Ba2S3 [I41md], +4.5% uniaxial strain along [001], other dimensions held
functional: HSE06@PBE
theoretical band gap E$_g$: 2.60 eV

ordered Ba$_{0.75}$Sr$_{0.25}$O [Pm$\bar{3}$m, cubic]
functional: GGA-PBEsol
theoretical band gap E$_g$: 2.10 eV

HfZrSnSe$_6$ [P3m1, trigonal], ε$_{biax}$ = +2% in the (0001) plane
functional: PBE0@PBE
theoretical band gap E$_g$: 1.61 eV

Si$_3$CO$_8$ [C2, monoclinic], ε$_{biax}$ = -0.75% in the (001) plane
functional: GLLB-SC
theoretical band gap E$_g$: 9.91 eV

GeS [R3m, rhombohedral], ε$_{biax}$ = -2% in the (0001) plane
functional: GW (G₀W₀@LDA)
remark: doubtful: the gap is so narrow that the bands may be crossed or inverted
theoretical band gap E$_g$: 0.14 eV
experimental value: unstrained GeS (Pnma): band gap = 1.77 eV (298 K)

InGa$_3$TeSe$_3$ [P3m1, trigonal]
functional: HSE03
theoretical band gap E$_g$: 0.81 eV

WCu$_5$ [P6$_3$22, hexagonal], +5.4% [1$\bar{1}$00]/[11$\bar{2}$0] shear strain
functional: r²SCAN
theoretical band gap E$_g$: 0.00 eV

Al4Te2SeS [Pm], +1% biaxial strain in the (100) plane
functional: GGA-PBE
theoretical band gap E$_g$: 1.44 eV

SrPbTi$_2$O$_6$ [Fm$\bar{3}$m, cubic]
functional: PW91
theoretical band gap E$_g$: 1.87 eV
experimental value: Pb0.5Sr0.5TiO3 (alloy): optical gap = 3.55 eV (film)

Ru$_3$Pt [Imm2, orthorhombic], ε$_{biax}$ = +2.25% in the (001) plane, all other strains zero
functional: RPBE
theoretical band gap E$_g$: 0.00 eV

MgAl$_2$ZrO$_6$ [R32, rhombohedral], 6 GPa
functional: GGA-PBEsol
theoretical band gap E$_g$: 3.72 eV

Ti$_3$TaO$_8$ [P2/m, monoclinic]
functional: HSE
theoretical band gap E$_g$: 0.00 eV

rhombohedral BaTiO$_3$ [R3m, rhombohedral], -3% [0001] uniaxial strain
functional: PW91
theoretical band gap E$_g$: 2.30 eV
experimental value: unstrained BaTiO3 (tetragonal, P4mm): band gap = 3.3 eV

SiC [P3m1, trigonal]
functional: GGA-PBEsol
theoretical band gap E$_g$: 1.63 eV
experimental value: SiC (6H, P63mc): band gap = 3.02 eV (low temperature)

PX-phase PbTiO$_3$
functional: HSE
theoretical band gap E$_g$: 3.66 eV

α-Ti$_3$AlC$_2$, ε$_{biax}$ = -1% in the (0001) plane
functional: r²SCAN
theoretical band gap E$_g$: 0.00 eV
experimental value: unstrained Ti3AlC2 (MAX phase, P63/mmc): band gap = 0 eV (a metal, no gap)

BiAs [R3m]
functional: rVV10
theoretical band gap E$_g$: 0.00 eV

ScGa$_2$AlN$_4$ [Cm, monoclinic]
functional: GGA-PBE
theoretical band gap E$_g$: 1.48 eV

ZnTe [F-43m]
functional: r²SCAN
theoretical band gap E$_g$: 1.79 eV
experimental value: band gap = 2.26 eV (298 K)

anti-Ruddlesden–Popper Ba4As2O [I4/mmm], +2.4% biaxial strain in the (100) plane, other dimensions held
functional: HSE06@PBE
theoretical band gap E$_g$: 1.29 eV

Hf$_2$Zr$_3$Ti$_3$Si$_8$ [Pmm2, orthorhombic]
functional: GGA-PBEsol
theoretical band gap E$_g$: 0.00 eV

PdAuAg6 [P4/mmm], -1.6% biaxial strain in the (001) plane
functional: LAK
theoretical band gap E$_g$: 0.00 eV

GaSr$_2$VO$_6$ [P4/mmm, tetragonal], in the ScSr$_2$VO$_6$ lattice
functional: GGA-PBEsol
theoretical band gap E$_g$: 0.00 eV

Ca$_7$La [P$\bar{6}$m2, hexagonal]
functional: TPSS
theoretical band gap E$_g$: 0.00 eV